DFT (r2SCAN) gives Fe<sub>3</sub>B (I-42m) (-1.2% biaxial strain in the (100) plane) a magnetization M of 1.66 Bohr magnetons per atom.
SCAN gives Rb2K2SnBi2 (R-3m) a DOS within ~0.2 eV of E<sub>F</sub> of 1.018 states/eV per atom.
N12 gives Eu2SnSeTe2 (Immm) a calculated E<sub>g</sub> of 0.00 eV.
DFT (PBEsol) gives Cu2ZnGa2S5 (Cm) a m<sub>h</sub>* (harmonic average over directions) of 0.665 mₑ.
DFT (r2SCAN) predicts that ordered SnS<sub>0.2</sub>Te<sub>0.8</sub> (R-3m) has a crystal density of 6.170 g/cc, an average nearest-neighbor distance of 3.108 angstrom, a unit-cell edge length a of 4.429 angstrom, a c-axis lattice parameter of 53.98 angstrom and an average of the 6 shortest interatomic distances from the Sn site of 3.129 angstrom.
hybrid DFT (HSE06) predicts that Sr<sub>2</sub>HfPtO<sub>6</sub> (C2/m) (at 10 GPa) has a cell volume per atom of 12.2 Å^3/atom.
PET-MAD-S 1.6 (machine-learned potential) predicts that InYZn (P-62m) has a ΔE<sub>f</sub> of -0.56 eV atom⁻¹.
hybrid DFT (HSE06) gives Si3GeSn2 (P3m1) (remark: doubtful: it includes the strain energy of another functional's geometry) a ΔE<sub>f</sub> of 0.17 eV atom⁻¹.
SevenNet-0 (machine-learned potential) predicts that EuMg<sub>5</sub>Ga<sub>2</sub> (Immm) has a cell volume per atom of 23.6 Å^3/atom.
SevenNet-0 (machine-learned potential) predicts that CsScTe<sub>2</sub> (P6<sub>3</sub>/mmc) has an elastic modulus C<sub>44</sub> of 8.74 GPa, a polycrystalline Poisson's ratio ν (Hill average) of 0.306, a longitudinal acoustic velocity (polycrystalline average) of 2.688 km/s, an aggregate shear-wave velocity V<sub>S</sub> of 1.420 km/s and a Θ<sub>D</sub> (elastic) of 141.8 K.
PET-OMat-S (machine-learned potential) gives Zn4PbTe5 (R-3m) a frequency of the lowest Γ-point optical mode (negative values denote imaginary frequencies) of -58.94 cm-1.
hybrid DFT (HSE06) gives W<sub>2</sub>Ta<sub>3</sub>Ni (Cm) a DOS within ~0.2 eV of E<sub>F</sub> of 0.554 states/eV per atom.